Simulation summary

crystal; symmetry; case; method; remark; result
RuAl; #221; Ni_Al at the (110) APB, displacement vector 1/2[1-11], after lateral displacement from the ideal structure; RPBE on r2SCAN geometries; not checked against measurements; E_seg at the site nearest the fault plane, negative for binding -0.235 eV
Au; #225; rhenium on the gold sublattice at the γ_us configuration for (111) slip by 1/6[11-2]; r2SCAN; not checked against measurements; "E_seg at the site nearest the fault plane, negative for binding 0.100 eV; ΔE_seg (most favorable site near the fault, negative = segregation favored) 0.009 eV; change in fault energy per 1% of sites, estimated for a dilute random solid solution 5.2 mJ/m²"
Cu; #225; Al solute atom at an Cu lattice site, coherent TB on (111),; r2SCAN; not checked against measurements; E_seg at the site nearest the fault plane, negative for binding -0.043 eV
Mo; Im-3m; Os on Mo's site at the top of the slip by 1/2[11-1] on (112); PBEsol on r2SCAN geometries; not checked against measurements; E_seg at the site nearest the fault plane, negative for binding -0.586 eV